Computed values

Crystal, Symmetry, System, Functional, Remark, Conduction-band effective mass [m_0], measured
C9H7P3, #2, -, r²SCAN, -, 1.63, -
Cs2SiS3, #12, +3% uniaxial strain along [100], GGA-PBEsol, -, 1.33, -
C6H6S6, P21/c, at 6 GPa, vdW-DF-cx, -, 1.38, -
C4H8Cl2N8Zn, #14, at 3 GPa, rVV10, -, 2.25, -
hexagonal diamond Si, #194, +0.75% shear strain between [11-20] and [0001], HSE, doubtful, 0.27, unstrained Si (phase not stated): electron mass 0.19 m_e (lowest value of the anisotropic mass)
Cd2Zn3MgS2Se4, #8, -, r²SCAN, -, 0.15, -
Al3GaMg2O8, #160, -1.2% biaxial strain in the (10-10) plane, HSE, -, 0.37, -
ZnHg2CdS4, #40, -, optB88-vdW, -, 0.05, -
TaNaO3, #65, -, r²SCAN, -, 0.52, -
Ga2STe2, #44, "+1.5% biaxial strain in the (100) plane, other dimensions held", GGA-PBEsol, doubtful, 0.30, -
Ag2InGaO4, P-3m1, -, WC, -, 0.29, -
orthorhombic perovskite TiBaO3, -, +1.8% shear strain between [001] and [010], PBEsol+D3(BJ)-ATM, -, 0.61, "unstrained TiBaO3 (phase not stated): electron mass 10 m_e (smallest effective mass, slightly oxygen-deficient)"
CdSr2AsSb, #36, -, GGA-PBEsol, -, 0.09, -
C10H6Se2, #2, -, rVV10, -, 1.33, -
Rb2TeCl4Br2, #139, on the lattice of Cs2TeCl4Br2, HSE, -, 0.62, -
Cs2PbHfSe4, P2/m, -, SCAN+rVV10, -, 0.52, -
AgBiTe2, I-42d, -, PBEsol+D3, doubtful, 0.56, -
In2Se5, #9, -3% uniaxial strain along [100], rev-vdW-DF2, -, 0.23, -
In2CuLiSe2S2, #5, -, r²SCAN, -, 0.16, -
NbBi3O7, #20, "+2.4% biaxial strain in the (010) plane, other dimensions held", r²SCAN, -, 0.63, -
Al4InAs4Sb, #160, -, r²SCAN, -, 0.11, -
GeHfO3, #221, at 3 GPa, MS-PBEl, -, 0.28, -
Se, #15, at 4 GPa, PBEsol+D3, doubtful: the gap is so narrow that the bands may be inverted, 0.18, -
Mg2SrSb2O8, #148, +0.75% biaxial strain in the (0001) plane, GGA-PBEsol, -, 0.33, -